DFT results

r2SCAN+rVV10//rev-vdW-DF2 run on CH₃NC(CH₃)NC(ads) → CH₂NC(CH₃)NC(ads) + H(ads) on the Ru(101̄5) surface (remark: the same calculation in rev-vdW-DF2 missed its lab check) finished: activation barrier from the adsorbed reactant = 0.36 eV
rev-vdW-DF2 run on the reaction CH3CHCH2* → CH2CHCH2* + H* on Co/Si-terminated CoSi2(110) (remark: this method missed its lab check) finished: activation barrier from the adsorbed reactant = 0.85 eV, energy of the transition state relative to the gas-phase reactant = -0.51 eV
r2SCAN+rVV10//rev-vdW-DF2 run on the reaction CHCCH* → CHC* + CH* on Mo(321) (remark: the same calculation in rev-vdW-DF2 missed its lab check) finished: activation barrier from the adsorbed reactant = 0.73 eV
optB88-vdW//rev-vdW-DF2 run on elementary step *RhO → *Rh + *O on Rh(211) (remark: the same calculation in rev-vdW-DF2 missed its lab check) finished: activation barrier from the adsorbed reactant = 0.62 eV